First-principles data

vdW-DF-cx run on PtVSi [P6₃/mmc] finished: D(E) averaged from about 0.2 eV below to about 0.2 eV above EF = 1.003 states/eV per atom, spin polarization near EF = 34.16 %, max. atomic spin moment ms = 0.574 Bohr magnetons
HSE run on SnTiTe₄ [P3m1], (0001) plane strained biaxially by +0.75% finished: D(E) averaged from about 0.2 eV below to about 0.2 eV above EF = 0.226 states/eV per atom